At the r2SCAN level, Cd2Os(CN)6 (P-31m) shows a m_e* (DOS) of 0.70 m₀, a conduction band effective density of states N_c at 300 K of 1.5e+19 per cm³, an energy distance from the lowest conduction band to the next of 1.65 eV, a hole effective mass m_h* of 1.4 m₀, a m*_DOS,h of 2.9 m₀ and an effective density of states for holes at T = 300 K of 1.3e+20 per cm³.

At the r2SCAN level, bikitaite (LiAlSi2O6·H2O) (P1, no. 1) shows a m_e* (DOS) of 0.52 m₀, a conduction band effective density of states N_c at 300 K of 9.5e+18 per cm³, an energy distance from the lowest conduction band to the next of 2.34 eV, a hole effective mass m_h* of 4.6 m₀, a m*_DOS,h of 5.3 m₀ and an effective density of states for holes at T = 300 K of 3.1e+20 per cm³.

At the r2SCAN level, CaPa2MoO8 (Cmmm, no. 65) shows a m_e* (DOS) of 2.5 m₀, a conduction band effective density of states N_c at 300 K of 1e+20 per cm³, a CB1–CB2 separation within the CBM spin channel of 0.70 eV, a spin splitting between the conduction band edges of 0.69 eV, a hole effective mass m_h* of 3.2 m₀ and a m*_DOS,h of 3.0 m₀.

At the r2SCAN level, Pb2MgPuO8 (Cmmm, no. 65) shows a m_e* (DOS) of 12 m₀, a conduction band effective density of states N_c at 300 K of 1e+21 per cm³, a CB1–CB2 separation within the CBM spin channel of 0.12 eV, a hole effective mass m_h* of 5.2 m₀, a m*_DOS,h of 7.3 m₀ and an effective density of states for holes at T = 300 K of 5e+20 per cm³.

At the r2SCAN+rVV10 level, C12H20CoN6O8S2 (C2/m, no. 12) shows a m_e* (DOS) of 4.1 m₀, a conduction band effective density of states N_c at 300 K of 2.1e+20 per cm³, a CB1–CB2 separation within the CBM spin channel of 0.12 eV, a spin splitting between the conduction band edges of 0.00 eV, a hole effective mass m_h* of 24 m₀ and a m*_DOS,h of 6.6 m₀.

At the r2SCAN+rVV10 level, benchrotrene (P21/m, no. 11) shows a m_e* (DOS) of 3.3 m₀, a conduction band effective density of states N_c at 300 K of 1.5e+20 per cm³, an energy distance from the lowest conduction band to the next of 0.08 eV, a hole effective mass m_h* of 34 m₀, a m*_DOS,h of 21 m₀ and an effective density of states for holes at T = 300 K of 2.5e+21 per cm³.

At the r2SCAN+rVV10 level, C14H18Cl2N2Pt (P21/c, no. 14) shows a m_e* (DOS) of 13 m₀, a conduction band effective density of states N_c at 300 K of 1.1e+21 per cm³, an energy distance from the lowest conduction band to the next of 0.00 eV, a hole effective mass m_h* of 5.8 m₀, a m*_DOS,h of 11 m₀ and an effective density of states for holes at T = 300 K of 9.5e+20 per cm³.

According to r2SCAN, FrLuO2 (P63/mmc) has a m_e* (DOS) of 1.1 m₀, a conduction band effective density of states N_c at 300 K of 2.9e+19 per cm³, an energy distance from the lowest conduction band to the next of 0.28 eV, a hole effective mass m_h* of 1.2 m₀, a m*_DOS,h of 1.4 m₀ and an effective density of states for holes at T = 300 K of 4.2e+19 per cm³.

According to r2SCAN, TlZnBe3F9 (P-6c2) has a m_e* (DOS) of 1.1 m₀, a conduction band effective density of states N_c at 300 K of 3.1e+19 per cm³, an energy distance from the lowest conduction band to the next of 1.12 eV, a hole effective mass m_h* of 7.6 m₀, a m*_DOS,h of 11 m₀ and an effective density of states for holes at T = 300 K of 8.7e+20 per cm³.

According to r2SCAN, Cs2SrPu2O7 (I4/mmm, no. 139) has a m_e* (DOS) of 6.9 m₀, a conduction band effective density of states N_c at 300 K of 4.6e+20 per cm³, a CB1–CB2 separation within the CBM spin channel of 0.16 eV, a hole effective mass m_h* of 6.1 m₀, a m*_DOS,h of 12 m₀ and an effective density of states for holes at T = 300 K of 1e+21 per cm³.

According to r2SCAN, In2GeF6 (Fm-3m, no. 225) has a m_e* (DOS) of 1.3 m₀, a conduction band effective density of states N_c at 300 K of 3.9e+19 per cm³, an energy distance from the lowest conduction band to the next of 0.98 eV, a hole effective mass m_h* of 3.0 m₀, a m*_DOS,h of 7.0 m₀ and an effective density of states for holes at T = 300 K of 4.6e+20 per cm³.

According to r2SCAN+rVV10, KLiNbBr6 (C2/c) has a m_e* (DOS) of 6.9 m₀, a conduction band effective density of states N_c at 300 K of 4.6e+20 per cm³, a CB1–CB2 separation within the CBM spin channel of 0.00 eV, a spin splitting between the conduction band edges of 0.47 eV, a hole effective mass m_h* of 5.2 m₀ and a m*_DOS,h of 4.6 m₀.

According to r2SCAN+U, Rb2KUBr8 (P2/m, no. 10) has a m_e* (DOS) of 10 m₀, a conduction band effective density of states N_c at 300 K of 8.3e+20 per cm³, a CB1–CB2 separation within the CBM spin channel of 0.00 eV, a spin splitting between the conduction band edges of 0.63 eV, a hole effective mass m_h* of 5.1 m₀ and a m*_DOS,h of 5.9 m₀.

According to r2SCAN+rVV10, lanthanum diselenide (P4bm, no. 100) has a m_e* (DOS) of 0.41 m₀, a conduction band effective density of states N_c at 300 K of 6.5e+18 per cm³, an energy distance from the lowest conduction band to the next of 0.88 eV, a hole effective mass m_h* of 0.29 m₀, a m*_DOS,h of 3.7 m₀ and an effective density of states for holes at T = 300 K of 1.8e+20 per cm³.

At the r2SCAN+rVV10 level, Cs3BS3 (P21/c, no. 14) shows a m_e* (DOS) of 3.1 m₀, a conduction band effective density of states N_c at 300 K of 1.4e+20 per cm³, an energy distance from the lowest conduction band to the next of 0.00 eV, a hole effective mass m_h* of 6.0 m₀, a m*_DOS,h of 9.4 m₀ and an effective density of states for holes at T = 300 K of 7.3e+20 per cm³.

At the r2SCAN+rVV10 level, Na3La2NpSe6 (C2/m, no. 12) shows a m_e* (DOS) of 1.4 m₀, a conduction band effective density of states N_c at 300 K of 4.3e+19 per cm³, a CB1–CB2 separation within the CBM spin channel of 0.21 eV, a hole effective mass m_h* of 11 m₀, a m*_DOS,h of 9.4 m₀ and an effective density of states for holes at T = 300 K of 7.2e+20 per cm³.

According to r2SCAN+rVV10, Cs2PdI2Cl4 (I4/mmm, no. 139) has a m_e* (DOS) of 0.68 m₀, a conduction band effective density of states N_c at 300 K of 1.4e+19 per cm³, an energy distance from the lowest conduction band to the next of 0.74 eV, a hole effective mass m_h* of 1.4 m₀, a m*_DOS,h of 4.8 m₀ and an effective density of states for holes at T = 300 K of 2.6e+20 per cm³.

At the r2SCAN level, potassium cyanide (R3m, no. 160) shows a m_e* (DOS) of 1.7 m₀, a conduction band effective density of states N_c at 300 K of 5.8e+19 per cm³, an energy distance from the lowest conduction band to the next of 0.00 eV, a hole effective mass m_h* of 3.3 m₀, a m*_DOS,h of 5.3 m₀ and an effective density of states for holes at T = 300 K of 3.1e+20 per cm³.

According to r2SCAN+U, Na3Mg2CoO6 (C2/m, no. 12) has a m_e* (DOS) of 5.1 m₀, a conduction band effective density of states N_c at 300 K of 2.9e+20 per cm³, a CB1–CB2 separation within the CBM spin channel of 0.29 eV, a hole effective mass m_h* of 5.3 m₀, a m*_DOS,h of 8.7 m₀ and an effective density of states for holes at T = 300 K of 6.4e+20 per cm³.

According to r2SCAN, K4IrO4 (C2/m, no. 12) has a m_e* (DOS) of 16 m₀, a conduction band effective density of states N_c at 300 K of 1.6e+21 per cm³, a CB1–CB2 separation within the CBM spin channel of 0.00 eV, a hole effective mass m_h* of 27 m₀, a m*_DOS,h of 15 m₀ and an effective density of states for holes at T = 300 K of 1.4e+21 per cm³.

According to r2SCAN+rVV10, Ag2CdBr2Cl2 (Pmn21, no. 31) has a m_e* (DOS) of 0.34 m₀, a conduction band effective density of states N_c at 300 K of 5e+18 per cm³, an energy distance from the lowest conduction band to the next of 1.73 eV, a hole effective mass m_h* of 1.9 m₀, a m*_DOS,h of 3.3 m₀ and an effective density of states for holes at T = 300 K of 1.5e+20 per cm³.

At the r2SCAN+U level, BiV5O10 (C2/m) shows a m_e* (DOS) of 2.0 m₀, a conduction band effective density of states N_c at 300 K of 7.3e+19 per cm³, a CB1–CB2 separation within the CBM spin channel of 0.04 eV, a spin splitting between the conduction band edges of 1.03 eV, a hole effective mass m_h* of 6.0 m₀ and a m*_DOS,h of 3.7 m₀.

According to r2SCAN+U, K2MnV2O7 (P-421m, no. 113) has a m_e* (DOS) of 13 m₀, a conduction band effective density of states N_c at 300 K of 1.2e+21 per cm³, a CB1–CB2 separation within the CBM spin channel of 0.00 eV, a hole effective mass m_h* of 14 m₀, a m*_DOS,h of 10 m₀ and an effective density of states for holes at T = 300 K of 8.5e+20 per cm³.

At the r2SCAN+rVV10 level, RbCrSe2 (R-3m) shows a m_e* (DOS) of 0.99 m₀, a conduction band effective density of states N_c at 300 K of 2.5e+19 per cm³, a CB1–CB2 separation within the CBM spin channel of 0.76 eV, a spin splitting between the conduction band edges of 0.61 eV, a hole effective mass m_h* of 2.0 m₀ and a m*_DOS,h of 2.3 m₀.

According to r2SCAN+rVV10, KLiB2Br8 (R-3, no. 148) has a m_e* (DOS) of 5.4 m₀, a conduction band effective density of states N_c at 300 K of 3.2e+20 per cm³, an energy distance from the lowest conduction band to the next of 0.00 eV, a hole effective mass m_h* of 4.7 m₀, a m*_DOS,h of 12 m₀ and an effective density of states for holes at T = 300 K of 1e+21 per cm³.

At the r2SCAN+U level, orthorhombic yttrium orthocobaltite shows a m_e* (DOS) of 3.0 m₀, a conduction band effective density of states N_c at 300 K of 1.3e+20 per cm³, an energy distance from the lowest conduction band to the next of 0.00 eV, a hole effective mass m_h* of 6.1 m₀, a m*_DOS,h of 19 m₀ and an effective density of states for holes at T = 300 K of 2.1e+21 per cm³.

According to r2SCAN, Y2BiIrO8 (Cmmm) has a m_e* (DOS) of 10 m₀, a conduction band effective density of states N_c at 300 K of 8.1e+20 per cm³, a CB1–CB2 separation within the CBM spin channel of 0.00 eV, a hole effective mass m_h* of 6.1 m₀, a m*_DOS,h of 7.9 m₀ and an effective density of states for holes at T = 300 K of 5.6e+20 per cm³.

At the r2SCAN level, BiPdSbO6 (P-31c) shows a m_e* (DOS) of 7.1 m₀, a conduction band effective density of states N_c at 300 K of 4.7e+20 per cm³, an energy distance from the lowest conduction band to the next of 0.14 eV, a hole effective mass m_h* of 2.0 m₀, a m*_DOS,h of 6.9 m₀ and an effective density of states for holes at T = 300 K of 4.5e+20 per cm³.

According to r2SCAN, RbPb2P5O15 (Pc, no. 7) has a m_e* (DOS) of 1.2 m₀, a conduction band effective density of states N_c at 300 K of 3.5e+19 per cm³, an energy distance from the lowest conduction band to the next of 0.53 eV, a hole effective mass m_h* of 3.8 m₀, a m*_DOS,h of 4.4 m₀ and an effective density of states for holes at T = 300 K of 2.3e+20 per cm³.

According to r2SCAN+rVV10, Cs3B3Se10 (P-1, no. 2) has a m_e* (DOS) of 3.5 m₀, a conduction band effective density of states N_c at 300 K of 1.7e+20 per cm³, an energy distance from the lowest conduction band to the next of 0.01 eV, a hole effective mass m_h* of 2.4 m₀, a m*_DOS,h of 2.7 m₀ and an effective density of states for holes at T = 300 K of 1.1e+20 per cm³.

According to r2SCAN+rVV10, Na3Ba3As2P (P-62m) has a m_e* (DOS) of 0.39 m₀, a conduction band effective density of states N_c at 300 K of 6.1e+18 per cm³, an energy distance from the lowest conduction band to the next of 0.34 eV, a hole effective mass m_h* of 0.40 m₀, a m*_DOS,h of 0.51 m₀ and an effective density of states for holes at T = 300 K of 9.3e+18 per cm³.

At the r2SCAN+rVV10 level, C24H14O (P21, no. 4) shows a m_e* (DOS) of 5.0 m₀, a conduction band effective density of states N_c at 300 K of 2.8e+20 per cm³, an energy distance from the lowest conduction band to the next of 0.03 eV, a hole effective mass m_h* of 15 m₀, a m*_DOS,h of 16 m₀ and an effective density of states for holes at T = 300 K of 1.7e+21 per cm³.